Simulation summary

When the (110) surface of Ta2Nb5 [I4/mmm] (6.9 Å film) is calculated with PBEsol+DMFT, the largest long-lived d-shell local moment in the paramagnetic state is 0.162 Bohr magnetons, the instantaneous d-shell moment (maximum over sites) is 1.792 Bohr magnetons and the quasiparticle mass enhancement is 1.098.

When a neutral C interstitial (C_i) in HfAs [R3m, #160] (28-atom cell, Hf-rich) is calculated with optB86b-vdW (remark: doubtful: it includes the strain energy of another functional's geometry), the ΔEf is 2.6 eV.